DFT results

HSE06 hybrid DFT gives RbTlS5 in Cm, #8 a length of lattice vector a of 11.02 angstrom, a b lattice parameter of 8.989 angstrom and a unit-cell parameter c of 4.690 angstrom. HSE06 hybrid DFT predicts that Cs2LiFeCl6 in Fm-3m, #225 (remark: not the ground state) has a length of lattice vector a of 10.21 angstrom, a theoretical density of 3.377 g/cc, an average distance from each atom to its closest neighbor of 2.679 angstrom and a separation of the closest pair of atoms of 2.409 angstrom. r2SCAN meta-GGA predicts that Nb substituting for Ta in TaCu2 in P6/mmm (1 in 12) has a length of lattice vector a of 4.240 angstrom, a unit-cell parameter c of 2.595 angstrom, a mean dopant-site bond length (CN = 14) of 2.748 angstrom and a volume change per atom of 0.018 %. r2SCAN meta-GGA gives Sr3TaAl2O9 in P-3m1, #164 a length of lattice vector a of 5.456 angstrom and a unit-cell parameter c of 6.719 angstrom.